{"formula": "Ge2SeCl2", "sg": "R3m", "xc": "HSE06 hybrid DFT", "complexity factor of the electrons in HSE06": 1.1, "electron mass in HSE06, in the lightest direction [mₑ]": 0.31, "electron mass in HSE06, in the heaviest direction [mₑ]": 1.10, "least vertical distance from the electrons' band to the next, near its edge, in HSE06 [eV]": 0.73, "assured complexity factor of the electrons in HSE06": 1.1, "assured density-of-states mass of the electrons in HSE06 [mₑ]": 0.44}